Formula  Case  Functional  Remark  Transition-state Al–C bond length for the bond being broken [Å]  q_ads(TS), net Bader charge [e]  E_ZPE(TS) − E_ZPE(IS) [eV]
reaction Al(CH3)3* → Al(CH3)2* + CH3* on Al-terminated γ-TiAl(110) precovered with 6.6 I per nm²  simulation cell of 1.37 nm² in the surface plane  rev-vdW-DF2  the saddle has no imaginary mode on a rigid slab; the surface itself rearranges; the layer rearranges into a higher form than its reference, and a lower one may exist; may include a further rebuilding of the surface; getting through the layer probably has a higher barrier  2.56  -1.07  0.05